Calculated properties

[r²SCAN] Mo3RbSe3 (0001) in P6_3/m, No. 176, 8.9 Å slab: electron affinity = 4.15 eV
[HISS+SOC] iridium trifluoride (11-20) in R-3c, No. 167, 4.9 Å slab: electron affinity = 4.99 eV
[r²SCAN] C3Ca3Se (11-20) in P-6m2, No. 187, 10.1 Å slab: electron affinity = 2.44 eV
[rev-vdW-DF2] lead dioxide (100) in Pnnm, No. 58, 12.5 Å slab: electron affinity = 7.61 eV
[PBEsol] Ag2Se2SnTe (010) in Cmc2_1, No. 36, 11.3 Å slab: electron affinity = 4.70 eV
[r²SCAN] In2O5Zn2 (11-20) in R3m, No. 160, 3.4 Å slab: electron affinity = 4.49 eV
[LDA] BiHO6Se2 in Cc, No. 9, freestanding sheet, number of layers: 3 (remark: doubtful): electron affinity = 2.73 eV
[r²SCAN] MgO6Sc2Sn (10-10) in P-3m1, No. 164, 11.6 Å slab: electron affinity = 3.57 eV
[rVV10] HgI2Mg, film, in (11-20) orientation,, thickness ≈ 8 Å, indices referred to the ordered cell, Br substituted for the outermost I: electron affinity = 3.31 eV
[HSE06] SrNiF4, (010) film, about 7 Å thick (on the ordered crystal's own axes) (remark: not the ground state): electron affinity = 2.46 eV
[HISS] silicon (100) in C2/m, No. 12, 12.0 Å slab, dangling bonds saturated with H: electron affinity = 3.34 eV
[r²SCAN] Br4I2K2Te (001) in C2/m, No. 12, 6.4 Å slab: electron affinity = 3.95 eV
[r²SCAN+D3(BJ)] silver tetrachloroaurate in C2/c, No. 15, freestanding sheet, number of layers: 2: electron affinity = 6.06 eV
[PBEsol] strontium tellurate (001) in Pbcn, No. 60, 7.6 Å slab: electron affinity = 4.50 eV
[r²SCAN] AgScSe2 (001) in P2_12_12_1, No. 19, 19.6 Å slab: electron affinity = 4.86 eV
[HISS] GaS2SbTe (010) in Cc, No. 9, 13.9 Å slab: electron affinity = 4.01 eV
[r²SCAN] Ba2Zn2PAsO in Cm, (010) surface, 10.1 Å film: electron affinity = 2.63 eV
[r²SCAN+D3(BJ)] HgO3V in P-1, No. 2, freestanding sheet, number of layers: 1: electron affinity = 5.41 eV
[r²SCAN+rVV10] O6PbSnSr2 (010) in P2_1/c, No. 14, 5.9 Å slab: electron affinity = 3.80 eV
[PBEsol] cesium magnesium bromide (10-10) in P6_3/mmc, No. 194, 13.1 Å slab: electron affinity = 1.59 eV
[optPBE-vdW] Ta2W2MoS10, sheet: electron affinity = 5.75 eV
[r²SCAN] AlAsSZn (11-20) in R3m, No. 160, 7.8 Å slab: electron affinity = 3.55 eV
[PBEsol] InSe3Sn, freestanding sheet: electron affinity = 4.78 eV
[r²SCAN+rVV10] MgFeF4 in C2/c, (001) surface, 5.3 Å film: electron affinity = 3.59 eV